First-principles data

hydroxylated (101) surface of α-cristobalite SiO2, 4.9 OH nm⁻², all single silanols, reaction O-SiMe3* + H2O2 → O-SiMe2(OMe)* + H2O (oxidant's insertion; following O-H* + SiMe3(NMe2) → O-SiMe3* + HNMe2; the grafted Si is bonded to one O of the surface), slab model with a 1.63 nm² lateral cell; r2SCAN+rVV10; Bader partial charge of the reacting silicon atom at the transition state 3.06 e; Bader partial charge of the reacting carbon atom at the transition state -0.39 e; Bader partial charge of the reacting hydrogen atom at the transition state 0.66 e